Computed values

transition-state theory on ωB97M-V//r²SCAN+rVV10 predicts that bis(cyclopentadienyl)dimethylhafnium adsorbed on a full inhibitor layer of acetic acid (bound by AcOH + NH2* → C2H3O2* + NH3; 4.3 per nm²) on amorphous Si3N4 with 4.3 NH2 and 4.3 NH per nm² (1.16 nm² cell, gas at 10 Pa) (remark: not checked against measurements; one patch of a glass that a learned potential made; the slab has a lower form; with estimated vibrations) has a log₁₀ of the equilibrium fractional surface coverage of the undissociated molecule at 250 °C, reactions excluded of -5.2.